MnP-type RhSi(010) under a thin melt-quenched TiN layer, layer of 44 atoms per nm², mean of 2 samples, 142 Å² surface cell
functional: LAK + Boltzmann transport
remark: the same calculation in r2SCAN missed its lab check on pure metals; a learned potential made the layer; so thin a layer can crystallize, which makes the result depend on the cell
diffuse scattering fraction 1 - p (0 for specular scattering): 0.795
Δρ·d per surface, thick-film limit, averaged over current directions: 161.26 μΩ cm nm
surface-scattering contribution to the resistivity–thickness product per surface, thick-film limit, current along [100]: 289.07 μΩ cm nm
surface-scattering contribution to the resistivity–thickness product per surface, thick-film limit, current along [001]: 34.20 μΩ cm nm

bcc Mo(100) surface with one Si adatom per surface cell, 159 Å² surface cell
functional: LAK + Boltzmann transport
remark: the same calculation in r2SCAN missed its lab check; the bare face reconstructs in this cell
diffuse scattering fraction 1 - p (0 for specular scattering): 0.741
(ρ_film − ρ0)·t/2 for a thick film with two identical surfaces: 9.96 μΩ cm nm
cross section for diffuse scattering per defect: 17.1 Å²
defect-induced increase in the resistivity-thickness product, scaled to a defect density of 1 nm⁻²: 2.30 μΩ cm nm

hcp Ru(10-10) with one adsorbed Ti atom per cell, cut with its top layer 0.78 Å above the next, 92 Å² surface cell
functional: PBEsol + Boltzmann transport
remark: the same calculation in r2SCAN missed its lab check
diffuse scattering fraction 1 - p (0 for specular scattering): 0.695
Δρ·d per surface, thick-film limit, averaged over current directions: 4.71 μΩ cm nm
surface-scattering contribution to the resistivity–thickness product per surface, thick-film limit, current along [1-210]: 5.99 μΩ cm nm
surface-scattering contribution to the resistivity–thickness product per surface, thick-film limit, current along [0001]: 3.43 μΩ cm nm
cross section for diffuse scattering per defect: 23.1 Å²
defect-induced increase in the resistivity-thickness product, scaled to a defect density of 1 nm⁻²: 1.57 μΩ cm nm

hcp ruthenium (10-10) surface beneath a thin melt-quenched layer of SiC, layer of 43 atoms per nm², mean of 2 samples, cut with its top layer 0.78 Å above the next, 92 Å² surface cell
functional: r²SCAN + Boltzmann transport
remark: this method missed its lab check; a learned potential made the layer
diffuse scattering fraction 1 - p (0 for specular scattering): 0.723
Δρ·d per surface, thick-film limit, averaged over current directions: 4.89 μΩ cm nm
surface-scattering contribution to the resistivity–thickness product per surface, thick-film limit, current along [1-210]: 6.47 μΩ cm nm
surface-scattering contribution to the resistivity–thickness product per surface, thick-film limit, current along [0001]: 3.32 μΩ cm nm